1. low-density a-InGaZnO4 (ρ = 4.75 g/cm³), O atom (bonded to 1 In, 1 Ga and 1 Zn; 2.91 Å from the defect) at interstitial H (charge -1; as H on metal; nearest metals Ga at 1.5 Å, Ga at 3.2 Å and In at 4.0 Å): LAK on r²SCAN geometries (remark: such values missed their lab check; a learned potential made the glass; usually not the lowest form at this charge) ¹⁷O quadrupole coupling constant (C_Q) 4.40 MHz